Calculated properties

MnAs2O4 (P42/mbc), at 300 K
functional: r²SCAN+U
phonon thermal conductivity along the a axis: 2.9 W/mK
lattice thermal conductivity κ$_l$ in the b direction: 2.9 W/mK
lattice thermal conductivity κ$_l$ in the c direction: 6.2 W/mK